DFT results

Mn3Fe2Ni2 (Imm2), at 10 GPa
functional: PBEsol
remark: doubtful
theoretical energy band gap: 0.00 eV

trigonal V2MoS2Se4 (P3m1)
functional: rVV10
net spin moment: 0.21 Bohr magnetons per atom